DFT results

tetragonal Au₈Hf in #139
functional: DFT (r2SCAN)
average imaginary part of the interband relative permittivity (800–2500 nm): 49

monoclinic Nb₅TiC₅ in #12
functional: DFT (r2SCAN)
average imaginary part of the interband relative permittivity (800–2500 nm): 34

Hf2ZnN in Cmcm
functional: DFT (r2SCAN)
average imaginary part of the interband relative permittivity (800–2500 nm): 30

RuPtAg in P4/nmm
functional: DFT (r2SCAN)
average imaginary part of the interband relative permittivity (800–2500 nm): 72